Computed values

Cd3Te2Se (#9), (1 0 1) slab, top layer Cd, then CdTe2Se, from the bulk band edges; DFT-HSE06; E_vac − E_VBM 5.9 eV